According to PBE0-D3(BJ)//ωB97X-D3(BJ), the product complex of the gas-phase abstraction RhCl3 + SiCl3 → RhCl2 + SiCl4 (doublet) (remark: not checked against measurements; a ground state's spin is unsure) has an enthalpy minus the summed enthalpies of the isolated reactants, all at 298 K of -271.3 kJ/mol. At the r2SCAN+rVV10//rev-vdW-DF2 level, the surface reaction CH3NC(CH3)(O)NCH3(ads) → Me-amd(ads) + O(ads) on Ir(111) (Me-amd: N,N'-dimethylacetamidinate) (remark: not checked against measurements) shows a ΔE_r (each adsorbed species calculated separately) of -0.99 eV. At the r2SCAN-D4//ωB97X-D3(BJ) level, the removal of one chlorine atom from an isolated RuH2Cl2 molecule to leave RuH2Cl (remark: not checked against measurements; a species has a lower, rearranged form) shows a BDE(0 K) of 4.06 eV. According to transition-state theory on r2SCAN+rVV10 (no better than guessing on published processes), the initial uptake of tetrakis(dimethylamido)molybdenum after the inhibitor acetylacetone (enol) (100 Pa; a full layer wherever it stays) on bare TiN(100) versus amorphous SiO2 with 4.1 OH per nm² (precursor at 10 Pa) (remark: this method missed its lab check on sticking probabilities; first steps on ideal surfaces, not a film's selectivity; one patch of a glass that a learned potential made; the slab has a lower form; this approach missed its lab check on selectivity; uptake on SiO2 may be too high; uptake on TiN(100) may be too low) has a log10 of the uptake rate on TiN(100) over that on SiO2 at 150 °C of -46.9, a log10 of the uptake rate on TiN(100) over that on SiO2 at 250 °C of -40.0 and a log10 of the uptake rate on TiN(100) over that on SiO2 at 350 °C of -35.3. According to transition-state theory on rev-vdW-DF2//r2SCAN+rVV10, tricarbonyl(trimethylenemethane)ruthenium adsorbed on a full inhibitor layer of 1,2,4-triazole (bound by triazole + OH* → C2H2N3* + H2O; 3.4 per nm²) on amorphous SiO2 surface with an OH density of 4.1 nm⁻² (1.45 nm² cell, gas at 10 Pa) (remark: not checked against measurements; one patch of a glass that a learned potential made; the slab has a lower form; with estimated vibrations) has a log10 θ_mol,eq (fractional, non-reactive) at 250 °C of -9.6. According to r2SCAN ΔSCF on HSE06 geometries, an O atom (bonded to 1 Ga at 1.91 Å and 2 Hf at 2.08 to 2.19 Å; 1.0 Å into the amorphous HfO2 from the interface at the Ga face (0001) of GaN) in a stack of HfO2 on GaN(0001) (remark: atoms' shifts narrowly missed their lab check; one small model of the interface) has an O 1s CLS vs. mean BE inside a-HfO2 of 0.28 eV. According to r2SCAN-D4/SMD//B3LYP-D4, Si-N bond breaking by acid hydrolysis (H3O⁺ in water, Si3N4 cluster model Si(NH2)2F-NHSiH3) (6 further explicit waters, etchant at 1 mol/L, associative path) (remark: this method missed its lab check; probably overstates the barrier, as another protonated group would leave first; ωB97M-V's Si-N barriers are far below those from measured etch rates) has a Δ‡G at 25 °C (greatest increase from the reactants or any preceding local minimum) of 26.3 kJ/mol and a decadic logarithm of the Eyring–Polanyi rate per bond in s⁻¹ at 25 °C with etchant at 1 mol dm⁻³ of 8.2. At the ωB97X-D3(BJ) level, gaseous VO(OMe)⁻ (quartet, anion of: methoxooxovanadium) shows a shortest V–O bond length (central atom to ligand) of 1.642 Å, a longest V–O distance from the central atom to a ligand of 1.885 Å and an O–V–O angle of 143 degrees. According to HSE06-D3(BJ)//r2SCAN+rVV10, the reaction [C11H19O2]* + MoO2Cl2 → Cl* + [C11H19O2]MoO2Cl* at a full inhibitor layer of 2,2,6,6-tetramethyl-3,5-heptanedione (enol) (bound by Hthd + OH* → C11H19O2* + H2O; 1.8 per nm²), less one molecule per cell, on amorphous Al2O3 surface with an OH density of 7.2 nm⁻² (1.11 nm² cell) (remark: not checked against measurements; one patch of a glass that a learned potential made; the slab has a lower form) has an E_TS relative to the separated reactants of -0.37 eV and an activation barrier relative to the adsorbed state of 1.43 eV. According to ωB97M-V//ωB97X-D3(BJ), the gas-phase dissociation SnMe3(NMe2)⁺ → SnMe3⁺ + NMe2 (remark: not checked against measurements) has a dissociation energy at 0 K of 2.02 eV. According to DD-PBE0, a single O2 molecule in an interstitial position in low-density (5.24 g/cm³) amorphous InGaZnO4 (Fermi level at the conduction band minimum, against O2 gas) (remark: a learned potential made the glass; not checked against measurements, and a related check on crystals missed; without dispersion) has a standard deviation σ of ΔE_f(q = 0) over sites adjoining voids of 0.11 eV, a standard deviation σ of ΔE_f(q = -1) over sites adjoining voids of 0.29 eV and a standard deviation σ of ΔE_f(q = -2) over sites adjoining voids of 0.38 eV. At the PBEsol (partly with r2SCAN force constants) + T-matrix and Boltzmann transport level, Te on Si's site in diamond cubic Si (space group Fd-3m) (charge +1, 1 unpaired electron, no free-carrier scattering, 1e20 defects/cm³) (remark: the same calculation in r2SCAN missed its lab check on dopants that give free carriers; leaves out scattering by the defect's spin or reorientation; from a small supercell, whose images affect the defect strongly; sensitive to a small gap between the defect's levels) shows a mean inverse phonon lifetime at 1 THz from the defect mass difference alone of 0.51 ns⁻¹, a mean inverse phonon lifetime at 1.5 THz from the defect mass difference alone of 4.0 ns⁻¹, a mean inverse phonon lifetime at 2 THz from the defect mass difference alone of 30 ns⁻¹, a mean inverse phonon lifetime at 3 THz from the defect mass difference alone of 140 ns⁻¹, a mean inverse phonon lifetime at 4 THz from the defect mass difference alone of 53 ns⁻¹ and a mean inverse phonon lifetime at 6 THz from the defect mass difference alone of 52 ns⁻¹.